DFT results

Crystal, Symmetry, Case, Functional, Result
cubic Cs₂GeBr₆, Fm3̄m, -, DFT-LDA, mean electron mass 0.45 m_e
hexagonal LiO, P63/mmc, "Br substituting for Li (site 2 of 2), 1 in 16", GGA-PBEsol, substitution energy 5.37 eV